DFT results

Formula & Space group & Method & Calculated density [g cm⁻³] & Signed distance to the hull of all other phases (positive above) [meV per atom] & Cohesive energy [eV atom⁻¹] \\
\hline
tetragonal Ag2 Hg1 O4 Si1 & I$\bar{4}$ & r²SCAN & 7.26 & 83 & 3.98 \\
cubic Ag3 Te4 V1 & P$\bar{4}$3m & r2SCAN+rVV10 & 5.83 & 105 & 3.20 \\